With HISS, we obtain for Li substituting for Mg in Mg3RhPd2Ga3 (space group P-62m) (1 in 9) a density of states within about 0.4 eV of the Fermi level of 0.316 states/eV per atom.
With HSE06, we obtain for Sc2InGa4AlAs8 (space group Pm, monoclinic) a computed band gap of 1.20 eV.
With WC, we obtain for substitutional antimony on the tin site in V6SnGe (space group Pm-3, cubic) (1 in 4) a density of states within about 0.4 eV of the Fermi level of 1.308 states/eV per atom.
Calculations on substitutional indium on the aluminum site (site 3 of 4) in GaAl4P2As3 (space group Cm, monoclinic) (1 in 12) with OFR2 (remark: doubtful: it includes the strain energy of another functional's geometry) yield a substitution energy of 0.60 eV.
With r2SCAN+D3(BJ), we obtain for Sc5N4 (space group R-3m) a density of states within about 0.4 eV of the Fermi level of 0.331 states/eV per atom.
Calculations on a neutral hafnium vacancy defect in HfTiIr4Zn2 (space group P4/mmm, tetragonal) (32-atom cell) with TM yield a density of states within about 0.4 eV of the Fermi level of 0.333 states/eV per atom.
Calculations on the (100) surface of Cu8Ge (space group I4/mmm) (15.3 Å film) with HSE12s (remark: doubtful) yield a work function of 4.12 eV.
With PBEsol, we obtain for a (10-11)-oriented surface of AlB2-type ScB2 (space group P6/mmm, hexagonal) (17.1 Å film) a density of states within about 0.2 eV of the Fermi level of 0.319 states/eV per atom.